Within r²SCAN0, MgBeF₄ (Cmcm) is found to have a volume of 11.1 Å³/atom.
K3FeO3 (C2/m) was studied in PBEsol+DMFT at 600 K, where its magnetic ions' share of the states at the poorer edge of that gap equals 31 %.